formula	functional	remark	theoretical Tauc bandgap E$_g$ [eV]	RI at 633 nm
amorphous Si66B24P10 oxide	r2SCAN with HSE06's shift	a learned potential made the glass	8.15	1.472